Calculated properties

| Crystal | Symmetry | Theory | Result |
|---|---|---|---|
| Li2TlAsI6 | R-3 | MACE-MPA-0 (machine-learned potential) | elastic constant C44 4.44 GPa; ν_H 0.265; speed of sound (longitudinal, polycrystalline) 2.038 km s⁻¹; aggregate shear-wave velocity V_S 1.153 km s⁻¹; Debye temperature (elastic) 112.0 K |
| Al2Ga4As3Sb3 | P3m1 | PBEsol | elastic constant C44 30.61 GPa; ν_H 0.261; Vickers hardness H_V from an empirical formula 5.129 GPa; speed of sound (longitudinal, polycrystalline) 4.591 km s⁻¹; aggregate shear-wave velocity V_S 2.611 km s⁻¹; Debye temperature (elastic) 293.1 K |
| KNaZnTe2 | I-4m2 | PET-OMat-S (machine-learned potential) | elastic constant C44 1.57 GPa; ν_H 0.368; speed of sound (longitudinal, polycrystalline) 2.539 km s⁻¹; aggregate shear-wave velocity V_S 1.159 km s⁻¹; Debye temperature (elastic) 121.8 K |
| NaLiMgS2 | P3m1 | PET-MAD-S 1.6 (machine-learned potential) | elastic constant C44 20.82 GPa; ν_H 0.238; speed of sound (longitudinal, polycrystalline) 5.855 km s⁻¹; aggregate shear-wave velocity V_S 3.433 km s⁻¹; Debye temperature (elastic) 421.2 K |